Computed values

- CHF3 on clean monoclinic HfO2(001), 0.95 intact molecules per nm²: HSE06-D3//r2SCAN+rVV10 (remark: not checked against measurements; the surface is metastable, as it has a lower form; a bond of the surface opens) adsorption energy (negative if bound) -0.56 eV